Simulation summary

Ba2CoOsO6 (space group Fm-3m) by GGA-PBEsol → formation energy -1.90 eV/atom
La5TiSe4 (space group I4/m) by PET-OMat-S (machine-learned potential) → volume 29.1 Å³/atom
CoAl2SO8 (space group Cmmm), -1.6% (001) biaxial strain by PBEsol+SOC → net magnetic moment 0.08 μB/atom
Fe13Ge3 (space group Pm-3m), +0.75% (001) biaxial strain by r²SCAN → net magnetic moment 2.09 μB/atom